Calculated properties

## tetragonal intermetallic Nb2MnIn in #123, -0.5% biaxial strain in the (001) plane
DFT (r2SCAN) results
calculated band gap: 0.0 eV